Q: What does r²SCAN give for Pt2MnSi in Cmcm (remark: the magnetic order is undecided)?
A: The highest magnetic moment on any atom is 4.09 Bohr magnetons, the net magnetization is 0.82 T, the magnitude of the spin polarization at the Fermi level is 25 % and the min(E_non-FM) − EFM is 0.0 meV per magnetic atom.

Task: estimate the r²SCAN result for NaBa3O in Amm2 (remark: the magnetic order is undecided).
Answer: highest magnetic moment on any atom 0.05 Bohr magnetons, net magnetization 0.03 T and magnitude of the spin polarization at the Fermi level 10 %

Task: estimate the r²SCAN result for Co2Ir in Cm.
Answer: highest magnetic moment on any atom 2.08 Bohr magnetons, net magnetization 1.38 T, magnitude of the spin polarization at the Fermi level 46 % and min(E_non-FM) − EFM 70 meV per magnetic atom

Q: What does r²SCAN give for Ba4ZnO in Cmcm?
A: The highest magnetic moment on any atom is 0.25 Bohr magnetons, the net magnetization is 0.00 T and the magnitude of the spin polarization at the Fermi level is 0.00 %.